DFT results

Q: What does DFT (r2SCAN) give for Ca at the symmetric Σ7 [-111] tilt grain boundary on the (321) plane in bcc Mo (most energetically favourable site, 1 impurity atom per 0.93 nm²)?
A: The closest Ca-Mo separation at the solute atom is 2.84 angstrom, the net Bader charge of the Ca solute is 1.18 e and the volume of the Voronoi polyhedron around the Ca solute is 20.4 Å³.